Calculated properties

We ran r²SCAN on Si on the C site neighboring a substitutional S impurity at the C site in 4H-carborundum (4H polytype, charge 0, C1 symmetry) and found that its mean separation of the defect's silicon atom from 4 neighbouring silicon atoms is 2.145 Å and its total spin moment m$_{spin}$ is 0 μB.